Formula & Symmetry & Case & Theory & Remark & Result \\
\hline
otherwise clean Si(001)-2×1, strained by −1.5% in its plane & - & reaction GeH3* → GeH2* + H* (decomposition of an adsorbed fragment; the group's H moves to a surface Si atom that is three or more bonds from its site, and its Ge atom bonds to a surface Si atom that is bonded to its site) at the two atoms of one dimer (Si-GeH3 and Si-H), 2.29 nm² cell & HSE06-D3(BJ)//r2SCAN+rVV10 & not checked against measurements; a bare dimer is flat rather than buckled in some state; its electronic state is in doubt & ΔE to the best-site product found -0.74 eV \\
amorphous InGaZnO4 & - & O atom (bonded to 2 In, 1 Ga and 1 Zn; 3.65 Å from the defect) at an O vacancy holding one H (charge -1; as H on metal; the missing O was bonded to 1 In and 2 Ga; nearest metals Ga at 1.5 Å, Zn at 1.6 Å, Zn at 2.3 Å, Ga at 2.5 Å and Ga at 3.0 Å) & DFT-r2SCAN & such values missed their lab check; a learned potential made the glass; metals trap two of the electrons, and in HSE06 such forms are almost never as stable as charge +1 & oxygen-17 quadrupolar coupling C_Q -1.19 MHz; EFG asymmetry parameter η 0.51 \\
cubic BAs & - & sulfur substitutional on arsenic (SAs), charge state +1, free-carrier scattering neglected & r2SCAN + T-matrix and Boltzmann transport & this method missed its lab check on dopants that give free carriers & k$_L$ (300 K, defect conc. 1e17 cm⁻³) 1440 W m-1 K-1; lattice thermal conductivity at 300 K for a defect concentration of 1 × 10¹⁸ cm⁻³ 1310 W m-1 K-1; κ$_{lat}$(300 K) at a defect concentration of 1×10¹⁹ cm⁻³ 774 W m-1 K-1; κ$_{ph}$ (T = 300 K, N$_{def}$ = 1 × 10²⁰ cm⁻³) 255 W m-1 K-1; κ$_L$ at 300 K with 1 × 10²¹ defects/cm³ 94.3 W m-1 K-1 \\
protonolysis channel of the gas-phase IrF$_6$ + (CH$_3$)$_3$CNH$_2$ reaction leading to Ir((CH$_3$)$_3$CNH)F$_5$ + HF & - & - & PW6B95-D3(BJ)//ωB97X-D3(BJ) & the same calculation in ωB97M-V missed its lab check on transition metals' reaction enthalpies; spin-contaminated; strong spin-orbit coupling is left out & enthalpy change of the reaction at 298 K -133.8 kJ mol⁻¹ \\
cubic Sc2O3 & Ia-3 & interstitial Cu & DFT-HSE06 & a lower state may be missing; this method missed its lab check on levels & emission bandwidth at 300 K for electron capture by a center of charge +2 0.75 eV \\
(0001)-oriented wurtzite Al$_{0.67}$Sc$_{0.33}$N between short-circuited titanium-terminated TiC(111) electrodes & - & 8 cation layers thick, ordered alloy with minority cations in zigzag chains, rock-salt TiC strained to match the film, abrupt interfaces, single domain & RPBE on r2SCAN+rVV10 geometries & not checked against measurements; the electrode is strained by up to 7.1%; a band edge is near the Fermi level in r2SCAN+rVV10, so carriers may spill into the film & E$_⊥$ in the film (normal to the film plane, negative if opposing P) -2.3 MV/cm \\
lone platinum atom on a free-standing one-layer 1H-TaS$_2$ membrane with one vacant S column (two S atoms missing) & - & - & r2SCAN+rVV10 on rev-vdW-DF2 geometries & this method missed its lab check; noisy, as this method makes the sheet falsely magnetic & E$_{ads}$ at the most favorable site, referenced to the isolated atom, positive for binding 7.37 eV; E$_{TS}$ − E$_{free}$ atom for penetration through the sheet -6.35 eV; ΔE at the most stable site, relative to an adatom on the defect-free sheet -3.63 eV; transition-state energy for passing through the sheet, relative to an adatom on the pristine sheet -2.61 eV \\
bare Ru(0001) & - & band of the Ru-S stretch of S bonded to C and three Ru (mixed with the skeletal bend at Ru bonded to 9 Ru and S; skeletal bend at S bonded to C and three Ru; the higher in wavenumber of 2 such; one mode per cell) at the reacting site after the step EtSH → SEt* + H* (EtSH dissociates at a bond to H), 1.0 nm² cell & rev-vdW-DF2 & such values missed their lab check in r2SCAN+rVV10; the product may have lower forms & wave number (harmonic) 382 cm⁻¹ \\
amorphous InGaZnO_x (In/Ga/Zn molar ratio 5/1/6) & - & O atom (bonded to 3 In and 1 Zn at 1.98 to 2.27 Å), pristine structure from quench run 1 & DFT-r2SCAN & such values missed their lab check; a learned potential made the glass & oxygen-17 quadrupolar coupling C_Q 2.82 MHz; EFG asymmetry parameter η 0.78 \\
a-SiO$_2$ slab with 4.1 surface OH per nm² & - & reaction O-H* + Hf(MeCp)2Me(OMe) → O-Hf(MeCp)2(OMe)* + CH4 (Hf(MeCp)2Me(OMe) = methoxo(methyl)bis(methylcyclopentadienyl)hafnium) at a full inhibitor layer of bis(dimethylamino)dimethylsilane (bound by SiMe2(NMe2)2 + H* → SiC4H12N* + C2H7N; 2.1 per nm²), less one molecule per cell,, 1.45 nm² supercell, gas pressure 10 Pa & transition-state theory on rev-vdW-DF2//r2SCAN+rVV10 & not checked against measurements; one patch of a glass that a learned potential made; the reference layer relaxed to a lower form; the slab has a lower form; with estimated vibrations & log10 of the forward rate constant from the adsorbed state (s⁻¹) at 250 °C 0.2 \\
hydroxylated monoclinic HfO2(-111), with 2.3 terminal OH and 2.3 bridging OH per nm² & - & surface O atom (bonded to Hf, and to Hf of the adsorbate; accepting an H bond from O; 0.1 Å above the adsorbate-free surface's top heavy atom) beside reacted Hf(NMe2)4 (split into C6H18HfN3 (on Hf and O) and C2H7N (with H from the slab, with no bond to the surface)), coverage 0.76 per nm² & PBEsol ΔSCF on r2SCAN+rVV10 geometries & its lab check passed, but had no case like this; other products may be lower & BE(O 1s) relative to E$_{vac}$ of the surface prior to adsorption (single-line experimental calibration) 535.13 eV; ΔE$_B$(O 1s) relative to the substrate line -0.22 eV \\
SrAg$_5$ & P6/mmm, No. 191 & DFT-r2SCAN optimised crystal structure & r2SCAN with spin–orbit coupling + Boltzmann transport with a constant relaxation time & the same calculation in r2SCAN missed its lab check on Hall coefficients for a constant mean free path & ordinary R$_H$ (B ∥ a, B → 0, 295 K) -0.844 ×10⁻¹⁰ m³/C; ordinary Hall coefficient R$_0$ in the low-field limit (T = 295 K, H ∥ c, negative for electrons) -2.70 ×10⁻¹⁰ m³/C; orientation-averaged normal Hall coefficient at 295 K (low field, negative for n-type conduction) -1.46 ×10⁻¹⁰ m³/C \\
2H-WS2 (P63/mmc) with N on 6.25% of the S sites (2.3×10²¹ cm⁻³) & - & bulk layered crystal, periodic array of neutral dopants, at the undoped r2SCAN+rVV10 lattice, site symmetry 3m & r2SCAN+rVV10 & not checked against measurements & mean NN distance d$_{NN}$ of N 2.009 Å; N off-center displacement 0.52 Å; avg. NN bond length of the replaced host atom (undoped) 2.409 Å \\
missing O atom near the interface of amorphous SiO$_2$ with amorphous InGaZnO$_4$, atomistic model 2 & - & site with 1 Ga, 1 In and 1 Zn neighbors in amorphous InGaZnO$_4$, 3.4 Å away from interface 2, electron chemical potential at the a-InGaZnO$_4$ VBM, with respect to O$_2$ molecules & DFT-HSE06 & one site in one model; includes a wider rearrangement of the stack; a lower structure may be missing; not checked against measurements & E^f (q = +2) -0.50 eV \\
amorphous In-Ga-O with In:Ga = 1:2 & - & O atom (bonded to 1 In and 2 Ga at 1.89 to 2.25 Å), pristine structure from quench run 2 & LAK on r2SCAN geometries & such values missed their lab check; a learned potential made the glass & oxygen-17 quadrupolar coupling C_Q -3.05 MHz \\
Rh(hfac)(CO)2 adsorbed on Rh(211) & - & hfac: hexafluoroacetylacetonate & RPBE//rev-vdW-DF2 & the same calculation in rev-vdW-DF2 missed its lab check & energy of adsorption (negative = exothermic) -1.36 eV; E$_f$ [Rh(s)/CH$_4$(g)/H$_2$O(g)/HF(g)/H$_2$(g) references] 14.18 eV \\